crystal  symmetry  theory  result
Ag₃NbO₄  C2/c  r²SCAN shifted to the HSE06 gap  refractive index at long wavelengths 2.25; electronic permittivity 5.05; refractive index at 589 nm 2.39; birefringence at long wavelengths 0.076; birefringence at 589 nm 0.146; onset of direct absorption at 1 per μm 2.61 eV
Ba₂FeO₄  P2₁/c  r²SCAN+U  mean Bader basin volume (Ba) 23.8 Å³; mean Bader basin volume (Fe) 8.8 Å³; mean Bader basin volume (O) 15.7 Å³
CdZnGe2As4  I-4  r2SCAN  electron density of states mass 0.031 m_e; effective density of conduction states at 300 K 1.4e+17 per cm³; distance to the next conduction band 1.17 eV; hole mass 0.34 m_e; hole density of states mass 0.55 m_e; effective density of valence states at 300 K 1e+19 per cm³
BiMnPd₆  P4/mmm  r2SCAN  site moments (Mn) 4.24 μB
Pd₂TaTi  P4/mmm  r2SCAN  bulk modulus 193 GPa
Bi₂Cs₂In₂O  C2/m  r²SCAN+rVV10  mean Bader charge (Cs) 0.73 e; mean Bader charge (In) 0.69 e; mean Bader charge (Bi) -0.75 e; mean Bader charge (O) -1.33 e
AtLuS  Pmmn  r²SCAN shifted to the HSE06 gap with spin–orbit coupling  calculated onset above band gap 0.25 eV; onset of direct absorption at 10 per μm 3.10 eV; direct absorption at 589 nm 0.00 per μm; efficiency of an ideal solar cell 0.5 μm thick by direct absorption 9.2 %
H₆InKRu  P312  r2SCAN  field gradient Vzz (K) -2.43 ×10²¹ V/m²; field gradient's asymmetry (K) 0.00; quadrupole coupling size (K) 3.54 MHz; highest NQR line (K) 1.77 MHz; field gradient Vzz (Ru) 0.39 ×10²¹ V/m²; field gradient's asymmetry (Ru) 0.00
CuInPd₆  P4/mmm  r2SCAN  shear modulus 41.0 GPa; Young's modulus 114 GPa; Poisson ratio 0.39; density 11.3 g/cm³; hydrostatic bulk modulus 169 GPa; universal anisotropy index 2.2
Cr₃MnNa₃S₈  R-3m  r2SCAN  energy above hull 0.0 meV/atom; cohesive energy 3.88 eV/atom; density 3.16 g/cm³
L12 PdAu3  Pm-3m  r2SCAN  absorption of a small sphere in water (400 to 700 nm) 19 μm²/μm³; absorption of a small sphere in water (700 to 1350 nm) 5.8 μm²/μm³
Sc5Ir2Ga5  Immm  r2SCAN  volume 18 Å³ per atom